When trigonal ordered Ba0.5Sr0.5Fe2O4 (space group P-31m, no. 162) (gap: HSE06, wavelength: 589, thickness: 200) is calculated with r2SCAN+U with independent particles and HSE06's gap, at 589 nm, the n at 589 nm (for ħω < direct E_g) is 2.01 and the birefringence Δn at 589 nm for a photon energy below the direct gap is 0.031.
When ilmenite-type ZnTiO3 (space group R-3) (gap: own, wavelength: 589, thickness: 500) is calculated with r2SCAN with independent particles and r2SCANh's gap, at 589 nm, the n at 589 nm (for ħω < direct E_g) is 2.30 and the birefringence Δn at 589 nm for a photon energy below the direct gap is 0.170.
We ran r2SCAN with independent particles and HSE06's gap, at 589 nm on Ruddlesden-Popper Ba2PbO4 (space group I4/mmm) (gap: HSE06, wavelength: 589, thickness: 500) and found that its n at 589 nm (for ħω < direct E_g) is 2.196 and its birefringence Δn at 589 nm for a photon energy below the direct gap is 0.102.
When La2Sn2O7 (space group Fd-3m) (gap: HSE06, wavelength: 589, thickness: 500) is calculated with r2SCAN with independent particles and HSE06's gap, at 589 nm, the n at 589 nm (for ħω < direct E_g) is 2.02 and the birefringence Δn at 589 nm for a photon energy below the direct gap is 0.000.
When Li7TaO6 (space group R3) (gap: HSE06, wavelength: 589, thickness: 500) is calculated with r2SCAN with independent particles and HSE06's gap, at 589 nm, the n at 589 nm (for ħω < direct E_g) is 1.814 and the birefringence Δn at 589 nm for a photon energy below the direct gap is 0.036.
We ran r2SCAN+U with independent particles and HSE06's gap, at 589 nm on pyrophanite (MnO3Ti) (space group R-3, no. 148) (gap: HSE06, wavelength: 589, thickness: 500) and found that its n at 589 nm (for ħω < direct E_g) is 2.35 and its birefringence Δn at 589 nm for a photon energy below the direct gap is 0.125.
When orthorhombic O4PbSr2 (space group Cmce, no. 64) (gap: HSE06, wavelength: 589, thickness: 500) is calculated with r2SCAN with independent particles and HSE06's gap, at 589 nm, the n at 589 nm (for ħω < direct E_g) is 2.093 and the birefringence Δn at 589 nm for a photon energy below the direct gap is 0.048.
We ran r2SCAN with independent particles and r2SCANh's gap, at 589 nm on monoclinic Cs2O11Ti5 (space group C2/m, no. 12) (gap: own, wavelength: 589, thickness: 500) and found that its n at 589 nm (for ħω < direct E_g) is 2.05 and its birefringence Δn at 589 nm for a photon energy below the direct gap is 0.131.
When MgSb2O6 (space group P42/mnm) (gap: HSE06, wavelength: 589, thickness: 500) is calculated with r2SCAN with independent particles and HSE06's gap, at 589 nm, the n at 589 nm (for ħω < direct E_g) is 1.92 and the birefringence Δn at 589 nm for a photon energy below the direct gap is 0.080.
We ran r2SCAN with independent particles and HSE06's gap, at 589 nm on KAlTe2 (space group I4/mcm) (gap: HSE06, wavelength: 589, thickness: 500) and found that its n at 589 nm (for ħω < direct E_g) is 2.50 and its birefringence Δn at 589 nm for a photon energy below the direct gap is 0.236.
We ran r2SCAN with independent particles and HSE06's gap, at 589 nm on Ba2O(SeO4) (space group C2/m) (gap: HSE06, wavelength: 589, thickness: 500) and found that its n at 589 nm (for ħω < direct E_g) is 1.771 and its birefringence Δn at 589 nm for a photon energy below the direct gap is 0.039.
When rhombohedral AlSbTeZn (space group R3m, no. 160) (gap: own, wavelength: 589, thickness: 500) is calculated with r2SCAN with independent particles and r2SCANh's gap, at 589 nm, the n at 589 nm (for ħω < direct E_g) is 3.245 and the birefringence Δn at 589 nm for a photon energy below the direct gap is 0.053.